When a freestanding sheet of HfZr₂S₆ (uniaxial ΔL/L_0 = +3% along the in-plane direction orthogonal to a shortest lattice vector) is calculated with DFT-PBEsol, the strain energy E_s is 7.682 meV per atom and the in-plane uniaxial stress (+ tensile, − compressive) is 2.200 N/m.
When Pb4Nb2O9 (P-3m1) (at 4 GPa) is calculated with SevenNet-0 (machine-learned potential), the volume per atom is 15.8 Å³ per atom.